DFT results

* CsRbTlSb (space group Imm2), (100) surface, 9.2 Å film: r²SCAN ionization potential (IP) 2.16 eV
* AgInS2 (space group Pmn21), (100) surface, 10.3 Å film: r²SCAN ionization potential (IP) 5.74 eV
* Cl₂IRbSn (110) surface (space group #2), slab thickness = 13.8 Å: HLE16 ionization potential (IP) 7.51 eV
* InBNP (space group Cm), (010) surface, 7.5 Å film: r²SCAN ionization potential (IP) 4.82 eV
* Li₂Na₂PbSb₂, film with its surfaces parallel to the (101̄1) planes, ca. 8 Å thick, in the ordered crystal's own setting, outermost Li sites occupied by Cu: HSE ionization potential (IP) 4.07 eV
* As₄Ga₄SZn (112̄0) surface (space group #160), slab thickness = 7.9 Å: mBEEF ionization potential (IP) 5.54 eV
* ordered In₀.₂Ga₀.₄Al₀.₄N (110) surface (space group #107), slab thickness = 4.3 Å: LDA ionization potential (IP) 4.67 eV
* GeMgO₆Y₂ (112̄0) surface (space group #148), slab thickness = 10.8 Å: HISS ionization potential (IP) 7.86 eV